Calculated properties

Compound	System	Theory	Remark	Standard Gibbs energy change at 25 °C [kJ/mol]
aqueous conversion of [V(C6H4O2)(H2O)4]⁺ (octahedral, triplet, ligand bound by 2 phenolic O) to [V(C6H5O2)(OH)(H2O)3]⁺ (octahedral, triplet, ligand bound by 1 phenolic O and 1 phenolic OH, protonated at coordinated phenolic O)	balanced by liquid water; ligand, in any protonation state: catecholate	ωB97M-V/SMD//B3LYP-D4 with 12 explicit outer waters and a learned potential's vibrations	not checked against measurements; unsure by about 10 kJ/mol	34.0
aqueous conversion of [Fe(C5H11NO2S)(OH)(H2O)4]²⁺ (octahedral, sextet, ligand bound by 1 carboxyl O, protonated at amine N) to [Fe(C5H11NO2S)(OH)(H2O)2]²⁺ (octahedral, sextet, ligand bound by 1 amine N, 1 carboxyl O and 1 thioether S, protonated at carboxyl O)	balanced by liquid water; ligand, in any protonation state: L-methioninate	ωB97M-V/SMD//B3LYP-D4 with no outer waters	not checked against measurements	6.8
the aqueous conversion of [Cu(C6H12NO4)(H2O)2]⁺ (distorted octahedral, doublet, ligand bound by 2 alcohol OH, 1 amine N and 1 carboxyl O, protonated at coordinated alcohol O ×2) to [Cu(C6H12NO4)(H2O)3]⁺ (octahedral, doublet, ligand bound by 1 alcohol OH, 1 amine N and 1 carboxyl O, protonated at alcohol O and coordinated alcohol O)	balanced by liquid water; ligand, in any protonation state: bicinate	ωB97M-V/SMD//B3LYP-D4 with no outer waters	not checked against measurements	18.9
the aqueous conversion of [Ge(C7H5O3)(OH)3(H2O)] (trigonal bipyramidal, singlet, ligand bound by 1 carboxyl O, protonated at phenolic O) to [Ge(C7H5O3)(OH)3] (tetrahedral, singlet, ligand bound by 1 carboxyl O, protonated at phenolic O)	balanced by liquid water; ligand, in any protonation state: salicylate	PBE0-D3(BJ)/SMD//B3LYP-D4 with no outer waters	not checked against measurements	-18.8
aqueous conversion of [Mo(C2H3O2)(OH)3(H2O)2] (distorted octahedral, triplet, ligand bound by 1 carboxyl O) to [Mo(C2H3O2)(OH)3(H2O)] (trigonal bipyramidal, triplet, ligand bound by 1 carboxyl O)	balanced by liquid water; ligand, in any protonation state: acetate	r²SCAN-D4/SMD//B3LYP-D4 with no outer waters	not checked against measurements	0.5
the aqueous conversion of [Ce(HO2)(O2)(H2O)5]⁺ (capped square antiprismatic, singlet, ligand bound by 3 O and 1 OH, protonated at coordinated O) to [Ce(HO2)(O2)(H2O)4]⁺ (dodecahedral, singlet, ligand bound by 3 O and 1 OH, protonated at coordinated O)	balanced by liquid water; ligand, in any protonation state: peroxide	ωB97M-V/SMD//B3LYP-D4 with 12 explicit outer waters and a learned potential's vibrations	not checked against measurements; unsure by about 10 kJ/mol	0.0
aqueous conversion of [Hf(C6H4O2)(H2O)6]²⁺ (dodecahedral, singlet, ligand bound by 2 phenolic O) to [Hf(C6H4O2)(H2O)5]²⁺ (capped trigonal prismatic, singlet, ligand bound by 2 phenolic O)	balanced by liquid water; ligand, in any protonation state: catecholate	ωB97M-V/SMD//B3LYP-D4 with no outer waters	not checked against measurements	1.5
aqueous conversion of [WO(C7H4O3)(OH)2(H2O)] (distorted octahedral, singlet, ligand bound by 1 carboxyl O and 1 phenolic O) to [WO2(C7H5O3)(OH)(H2O)] (octahedral, singlet, ligand bound by 1 carboxyl O and 1 phenolic O, protonated at carboxyl O)	balanced by liquid water; ligand, in any protonation state: salicylate	ωB97M-V/SMD//B3LYP-D4 with no outer waters	not checked against measurements	-8.0
aqueous conversion of [NiCl4(H2O)2]⁻ (octahedral, doublet) to [NiCl4]⁻ (tetrahedral, quartet)	balanced with H2O(l)	r²SCAN-D4/SMD//B3LYP-D4 with no outer waters	not checked against measurements	-24.4
the aqueous conversion of [Mn(C6H4O2)(OH)(H2O)2]⁻ (distorted trigonal bipyramidal, sextet, ligand bound by 2 phenolic O) to [Mn(C6H5O2)(OH)2(H2O)]⁻ (tetrahedral, sextet, ligand bound by 1 phenolic O, protonated at phenolic O)	balanced by liquid water; ligand, in any protonation state: catecholate	r²SCAN-D4/SMD//B3LYP-D4 with no outer waters	not checked against measurements	19.8
aqueous conversion of [Bi(C5H7O2)(OH)(H2O)2]⁺ (square pyramidal, singlet, ligand bound by 2 carbonyl O) to [Bi(C5H7O2)(OH)(H2O)3]⁺ (pentagonal pyramidal, singlet, ligand bound by 2 carbonyl O)	balanced by liquid water; ligand, in any protonation state: acetylacetonate	ωB97M-V/SMD//B3LYP-D4 with 12 explicit outer waters and a learned potential's vibrations	not checked against measurements; unsure by about 10 kJ/mol	15.0
aqueous conversion of [TeO(C3H2O4)(OH)4]²⁻ (octahedral, singlet, ligand bound by 1 carboxyl O) to [TeO2(C3H2O4)(OH)2]²⁻ (octahedral, singlet, ligand bound by 2 carboxyl O)	balanced by liquid water; ligand, in any protonation state: malonate	r²SCAN-D4/SMD//B3LYP-D4 with no outer waters	not checked against measurements	19.3
the aqueous conversion of [Sn(C2H3O2)2(H2O)2] (distorted seesaw, singlet, ligand bound by 2 carboxyl O) to [Sn(C2H3O2)2] (pyramidal, with the ion at the apex, singlet, ligand bound by 4 carboxyl O)	balanced by liquid water; ligand, in any protonation state: acetate	r²SCAN-D4/SMD//B3LYP-D4 with no outer waters	not checked against measurements	-11.3
aqueous conversion of [Sn(C2H8NO)2(OH)2]²⁺ (distorted seesaw, singlet, ligand bound by 2 alcohol OH, protonated at amine N ×2 and coordinated alcohol O ×2) to [Sn(C2H7NO)2]²⁺ (seesaw, singlet, ligand bound by 2 alcohol OH and 2 amine N, protonated at coordinated alcohol O ×2)	balanced by liquid water; ligand, in any protonation state: ethanolamine	LC-ωPBE-D3(BJ)/SMD//B3LYP-D4 with no outer waters	not checked against measurements	-12.2
aqueous conversion of [TiO(C2H6O2)(H2O)3]²⁺ (distorted octahedral, singlet, ligand bound by 2 alcohol OH, protonated at coordinated alcohol O ×2) to [Ti(C2H5O2)(OH)(H2O)3]²⁺ (octahedral, singlet, ligand bound by 1 alcohol O and 1 alcohol OH, protonated at coordinated alcohol O)	balanced by liquid water; ligand, in any protonation state: ethylene glycol	LC-ωPBE-D3(BJ)/SMD//B3LYP-D4 with no outer waters	not checked against measurements	8.4
the aqueous conversion of [AsO2(C3H2O4)(OH)]²⁻ (tetrahedral, singlet, ligand bound by 1 carboxyl O) to [As(C3H2O4)(OH)5]²⁻ (octahedral, singlet, ligand bound by 1 carboxyl O)	balanced by liquid water; ligand, in any protonation state: malonate	LC-ωPBE-D3(BJ)/SMD//B3LYP-D4 with no outer waters	not checked against measurements	22.8
aqueous conversion of [Sr(C4H5O6)(H2O)7]⁺ (dodecahedral, singlet, ligand bound by 1 carboxyl O, protonated at alcohol O ×2 and carboxyl O) to [Sr(C4H5O6)(H2O)6]⁺ (capped square antiprismatic, singlet, ligand bound by 2 alcohol OH and 1 carboxyl O, protonated at carboxyl O and coordinated alcohol O ×2)	balanced by liquid water; ligand, in any protonation state: L-tartrate	PBE0-D3(BJ)/SMD//B3LYP-D4 with no outer waters	not checked against measurements	15.4
aqueous conversion of [Ce(C2O4)2(H2O)5] (capped square antiprismatic, singlet, ligand bound by 4 carboxyl O) to [Ce(C2O4)2(H2O)4] (square antiprismatic, singlet, ligand bound by 4 carboxyl O)	balanced by liquid water; ligand, in any protonation state: oxalate	PBE0-D3(BJ)/SMD//B3LYP-D4 with no outer waters	not checked against measurements	-11.0
aqueous conversion of [Zr(C2H3O3)(OH)(H2O)5]²⁺ (dodecahedral, singlet, ligand bound by 1 alcohol OH and 1 carboxyl O, protonated at coordinated alcohol O) to [Zr(C2H2O3)(H2O)6]²⁺ (dodecahedral, singlet, ligand bound by 1 alcohol O and 1 carboxyl O)	balanced by liquid water; ligand, in any protonation state: glycolate	r²SCAN-D4/SMD//B3LYP-D4 with no outer waters	not checked against measurements	-9.0
aqueous conversion of [Mn(C6H4O2)2(H2O)]²⁻ (distorted trigonal bipyramidal, sextet, ligand bound by 4 phenolic O) to [Mn(C6H4O2)2(H2O)2]²⁻ (square pyramidal, sextet, ligand bound by 3 phenolic O)	balanced by liquid water; ligand, in any protonation state: catecholate	LC-ωPBE-D3(BJ)/SMD//B3LYP-D4 with no outer waters	not checked against measurements	20.3
aqueous conversion of [Co(NO3)(OH)(H2O)4]⁺ (octahedral, singlet, ligand bound by 1 O) to [Co(NO3)(OH)(H2O)3]⁺ (octahedral, quintet, ligand bound by 2 O)	balanced by liquid water; ligand, in any protonation state: nitrate	r²SCAN-D4/SMD//B3LYP-D4 with no outer waters	not checked against measurements; a closed shell was kept, though an open one is lower	-5.0
the aqueous conversion of [Ru(C6H18N4)(H2O)2]³⁺ (octahedral, doublet, ligand bound by 4 amine N) to [Ru(C6H19N4)(OH)(H2O)2]³⁺ (octahedral, doublet, ligand bound by 3 amine N, protonated at amine N)	balanced by liquid water; ligand, in any protonation state: triethylenetetramine	PBE0-D3(BJ)/SMD//B3LYP-D4 with no outer waters	not checked against measurements	19.9
aqueous conversion of [Co(C4H3O6)(H2O)3] (octahedral, singlet, ligand bound by 1 alcohol O and 2 carboxyl O, protonated at alcohol O) to [Co(C4H3O6)(H2O)3] (octahedral, quintet, ligand bound by 1 alcohol OH and 2 carboxyl O, protonated at coordinated alcohol O)	ligand, in any protonation state: L-tartrate	LC-ωPBE-D3(BJ)/SMD//B3LYP-D4 with no outer waters	not checked against measurements	58.0
aqueous conversion of [Ga(C2H3O2)3(H2O)3] (octahedral, singlet, ligand bound by 3 carboxyl O) to [Ga(C2H3O2)3(H2O)2] (octahedral, singlet, ligand bound by 4 carboxyl O)	balanced by liquid water; ligand, in any protonation state: acetate	r²SCAN-D4/SMD//B3LYP-D4 with no outer waters	not checked against measurements	2.5